NaCl-type terbium phosphide
functional: r2SCAN
remark: 4f levels left out
calculated bandgap: 0.0 eV

beta-magnesium chloride (P3̄m1)
functional: HSE06
calculated bandgap: 7.0 eV
measured: MgCl2 (R-3m): band gap = 9.2 eV

Ga₂GeO₅ (Pnma)
functional: HSE06
calculated bandgap: 4.4 eV

Pd₅Te₆ (C2/m)
functional: r²SCAN+rVV10
calculated bandgap: 0.0 eV

S₄Sc₂Sr (Pnma)
functional: DD-r²SCANH with spin-orbit coupling
calculated bandgap: 2.7 eV

MgAl2SiN4 (I-42m)
functional: DD-r²SCANH
calculated bandgap: 5.5 eV

Ag₂GeHgS₂Te₂ (C2)
functional: HSE06
calculated bandgap: 0.9 eV

AgCuSiTe₄Zn (I4̄)
functional: HSE06+D3
calculated bandgap: 1.1 eV